DFT results

According to HSE06@PBE, the (0 1 0) surface plane of B4 N3 P1 [Cm] (t<sub>film</sub> = 6.8 Å) has a calculated smallest direct gap of 3.705 eV.